| crystal | space group | functional | magnetic moment per atom [Bohr magnetons per atom] |
|---|---|---|---|
| orthorhombic NpZnCsTe3 | #63 | r2SCAN+rVV10 | 0.67 |